Within PBEsol, the band of the O-H stretch of weakly hydrogen-bonded OH bonded to Hf and Si (one mode per cell) at the reacting site after the step (O)2HfCl2* + H2O → (O)2HfCl(OH)* + HCl (earlier: HfCl4 binds at O-H and loses Cl as HCl, then the grafted group loses Cl as HCl to another O-H) on amorphous SiO2 with 4.1 OH/nm² (cell area 1.5 nm²) (remark: one small patch, and a learned potential made the glass; the product may have lower forms) is found to have a mean length of the stretching bonds of 0.986 Å.
The band of the antisymmetric N-C stretch of CH3 bonded to N (one mode per cell) at the reacting site after the step SiMe3(NMe2) → SiMe3* + NMe2* on bare Si(100), with buckled dimers (p(2×2)) (1.2 nm² cell) was studied in PBEsol (remark: the product may have lower forms), where its mean length of the stretching bonds equals 1.445 Å.
The band of the O-H stretch of hydrogen-bonded OH bonded to Ga and In (one mode per cell) at the reacting site before the step O-SiH3* + H2O → O-SiH2(OH)* + H2 (earlier: SiH3(NiPr2) binds at O-H and loses NiPr2 as HNiPr2) on amorphous InGaZnO4 with 6.9 OH/nm² (cell area 1.2 nm²) was studied in PBEsol (remark: one small patch, and a learned potential made the glass), where its mean length of the stretching bonds equals 1.002 Å.